Calculated properties

Cs3K3Br2ClI3 (Cm) | EV93 | average high-frequency dielectric constant: 2.553 | n_avg (long-wavelength limit, mean over directions): 1.598
YTeF (Cmcm, orthorhombic) | GGA-PBEsol | average high-frequency dielectric constant: 6.673 | n_avg (long-wavelength limit, mean over directions): 2.583
NaCd2GaS4 (I-42m) | N12 | average high-frequency dielectric constant: 4.993 | n_avg (long-wavelength limit, mean over directions): 2.235 | optical birefringence (extraordinary minus ordinary): -0.018
PbCaS2 (R-3m, rhombohedral) | r²SCAN | average high-frequency dielectric constant: 6.771 | n_avg (long-wavelength limit, mean over directions): 2.602 | optical birefringence (extraordinary minus ordinary): -0.061
Cd2MgAsClI2 (Pm, monoclinic) | GGA-PBEsol (remark: doubtful) | average high-frequency dielectric constant: 5.317 | n_avg (long-wavelength limit, mean over directions): 2.306
MgCdSi2P4 (I-4) | LDA | average high-frequency dielectric constant: 10.01 | n_avg (long-wavelength limit, mean over directions): 3.164
GaIn2B2N5 (Cm) | GGA-PBEsol (remark: doubtful) | average high-frequency dielectric constant: 7.142 | n_avg (long-wavelength limit, mean over directions): 2.672
Zn2Mg2STeSe2 (Pmm2, orthorhombic) | r²SCAN | average high-frequency dielectric constant: 5.405 | n_avg (long-wavelength limit, mean over directions): 2.325
RuCaSrH6 (F-43m, cubic) | GGA-PBEsol | average high-frequency dielectric constant: 4.656 | n_avg (long-wavelength limit, mean over directions): 2.158 | optical birefringence (extraordinary minus ordinary): 0.000
LiSbTe2 (R-3m) | GGA-PBEsol (remark: doubtful) | average high-frequency dielectric constant: 20.75 | n_avg (long-wavelength limit, mean over directions): 4.555
zinc-blende AlAs (F-43m), +3% uniaxial strain along [110] | AK13 | average high-frequency dielectric constant: 7.419 | n_avg (long-wavelength limit, mean over directions): 2.724 [measured: unstrained AlAs (F-43m): refractive index 3.18 (near the band-gap wavelength); unstrained AlAs (sphalerite, F-43m): electronic permittivity 8.16 (extrapolated to high frequency)]
AlAgTe2 (P42/m, tetragonal) | GGA-PBEsol | average high-frequency dielectric constant: 6.687 | n_avg (long-wavelength limit, mean over directions): 2.586 | optical birefringence (extraordinary minus ordinary): 0.195
Sn6SiO8 (F-43m, cubic) | GGA-PBEsol | average high-frequency dielectric constant: 5.716 | n_avg (long-wavelength limit, mean over directions): 2.391 | optical birefringence (extraordinary minus ordinary): 0.000
PdSr2Se (R-3m, rhombohedral) | GGA-PBEsol (remark: doubtful) | average high-frequency dielectric constant: 11.66 | n_avg (long-wavelength limit, mean over directions): 3.414
Mg4S3O5 (R3) | GGA-PBEsol | average high-frequency dielectric constant: 4.786 | n_avg (long-wavelength limit, mean over directions): 2.188 | optical birefringence (extraordinary minus ordinary): 0.000
Sn2HgO2Cl2 (C2/m) | GGA-PBEsol | average high-frequency dielectric constant: 5.633 | n_avg (long-wavelength limit, mean over directions): 2.373
TlCuGeS4 (I-4, tetragonal) | GGA-PBEsol (remark: doubtful) | average high-frequency dielectric constant: 10.70 | n_avg (long-wavelength limit, mean over directions): 3.271
InSbF6 (C2/m, monoclinic), +2.25% shear strain between [100] and [010] | r2SCAN+D3(BJ)-ATM | average high-frequency dielectric constant: 2.594 | n_avg (long-wavelength limit, mean over directions): 1.611
In2Bi2S5O (P1, triclinic) | GGA-PBEsol | average high-frequency dielectric constant: 10.57 | n_avg (long-wavelength limit, mean over directions): 3.251
Ca3PBr3 (Pm-3m, cubic), -1.5% uniaxial strain along [001] | LDA (remark: doubtful) | average high-frequency dielectric constant: 5.570 | n_avg (long-wavelength limit, mean over directions): 2.360
ZnInGaTe2S2 (P1) | GGA-PBEsol (remark: doubtful) | average high-frequency dielectric constant: 8.892 | n_avg (long-wavelength limit, mean over directions): 2.982
Ga2AsPS6Se2 (P1, triclinic) | GGA-PBEsol | average high-frequency dielectric constant: 6.798 | n_avg (long-wavelength limit, mean over directions): 2.607
Cd2BaRb2O4 (C2/m, monoclinic) | r2SCAN+D3(BJ) | average high-frequency dielectric constant: 3.529 | n_avg (long-wavelength limit, mean over directions): 1.879
TaPO5 (P4/nmm, tetragonal) | GGA-PBEsol | average high-frequency dielectric constant: 4.057 | n_avg (long-wavelength limit, mean over directions): 2.014 | optical birefringence (extraordinary minus ordinary): 0.063